PBE0-D3(BJ) run on gas-phase reaction SiH2(CH3)2 → SiHCH3 + CH4 (remark: the same calculation in ωB97M-V missed its lab check on main-group barriers) finished: activation enthalpy at 298 K (one step) = 297.2 kJ/mol, activation entropy at 298 K and 1 bar (one step) = 17 J/(mol K)
ωB97M(2)//PBE0-D3(BJ) run on gas-phase reaction Ta(NEtMe)5 + H2O → Ta(NEtMe)4(OH) + HNEtMe (remark: not checked against measurements; the reactants first form a complex; the barrier from the reactants' complex may be much higher) finished: activation enthalpy at 298 K (one step, from separated reactants) = -7.2 kJ/mol
PW6B95-D3(BJ)//ωB97X-D3(BJ) (ωB97X-V for some structures) run on gas-phase ligand exchange between WOCl4 and Zn(C2H5)2 to form WO(C2H5)Cl3 and Zn(C2H5)Cl (remark: not checked against measurements) finished: activation enthalpy at 298 K (from separated reactants, singlet path) = -29.7 kJ/mol
PBE0-D3(BJ) run on gas-phase reaction GaH2(NEtMe) → GaH2(NHMe) + C2H4 (remark: not checked against measurements) finished: activation enthalpy at 298 K (one step) = 292.2 kJ/mol, activation entropy at 298 K and 1 bar (one step) = 2 J/(mol K)
r2SCAN-D4//PBE0-D3(BJ) run on gas-phase reaction Ga(OEt) → GaH + MeCHO (remark: not checked against measurements; the saddle lies below the separated products) finished: activation enthalpy at 298 K (one step) = 169.0 kJ/mol
ωB97M-V//PBE0-D3(BJ) run on gas-phase reaction Ir(Me-amd)(C2H4)2 + NH3 → Ir(NH2)(C2H4)2 + HMe-amd, Me-amd: N,N'-dimethylacetamidinato (remark: not checked against measurements; the saddle lies below the separated products; the reactants first form a complex; the barrier from the reactants' complex may be much higher) finished: activation enthalpy at 298 K (one step, from separated reactants) = -7.7 kJ/mol, Gibbs energy of activation at 298 K and 1 bar (one step, from separated reactants) = 47 kJ/mol, Gibbs energy of activation at 500 K and 1 bar (one step, from separated reactants) = 82 kJ/mol, Gibbs energy of activation at 700 K and 1 bar (one step, from separated reactants) = 116 kJ/mol
r2SCAN-D4//ωB97X-D3(BJ) run on gas-phase reaction CH3CH2SH + Si(OH)(OSiH3)3 → H2O + Si(OSiH3)3(SCH2CH3), second reactant: a molecular model of a lone silanol; surface modeled: silica (remark: not checked against measurements) finished: activation enthalpy at 298 K (from separated reactants, singlet path) = 123.9 kJ/mol
PBE0-D3(BJ)//ωB97X-D3(BJ) run on silylation channel of the gas-phase WCl5 + SiH2Cl2 reaction leading to W(SiHCl2)Cl4 + HCl (remark: not checked against measurements; strong spin-orbit coupling is left out) finished: activation enthalpy at 298 K (from separated reactants, doublet path) = 105.2 kJ/mol